* Cr4 In1 Li1 O8 (#216): HSE06 theoretical least direct gap 4.11 eV
* B10 Ba4 Br1 F2 Na1 O18 (#14): HSE06 theoretical least direct gap 6.28 eV, theoretical band gap with spin-orbit coupling 6.24 eV
* Ba2Ag5CmS6 (#12): HSE06 theoretical least direct gap 2.42 eV, theoretical band gap with spin-orbit coupling 2.25 eV
* Ga1 I4 K2 Rb1 (#10): HSE06 theoretical least direct gap 3.98 eV, theoretical band gap with spin-orbit coupling 3.83 eV, theoretical least direct gap with spin-orbit coupling 3.86 eV
* Br6 Cs1 Sr1 V1 (#149): HSE06 theoretical least direct gap 2.86 eV
* Mg1 Mn1 O8 Se2 (#119): HSE06 theoretical least direct gap 4.17 eV
* Bi1 Se3 Sr1 (#12): HSE06 theoretical least direct gap 1.61 eV, theoretical band gap with spin-orbit coupling 1.08 eV, theoretical least direct gap with spin-orbit coupling 1.11 eV
* Sr2NiPoO6 (C2/m): HSE06 theoretical least direct gap 1.37 eV, theoretical band gap with spin-orbit coupling 1.39 eV
* K3CaMg2F9 (P-3m1): r2SCAN theoretical least direct gap 7.96 eV
* MnGa2Br4Cl4 (C2/m): HSE06 theoretical least direct gap 4.22 eV
* Cu6 O8 Sn1 (#225): HSE06 theoretical least direct gap 2.49 eV, theoretical band gap with spin-orbit coupling 2.45 eV
* Al2 Pb1 S4 (#66): r2SCAN theoretical least direct gap 3.04 eV, theoretical band gap with spin-orbit coupling 2.45 eV